Simulation summary

formula	symmetry	case	theory	theoretical bandgap [eV]
tetragonal Pt3 V1	#139	lattice parameters set to VAg₃ values	HISS	0.00
orthorhombic BeSiN2	Pna21	-	DD-r2SCANH	7.44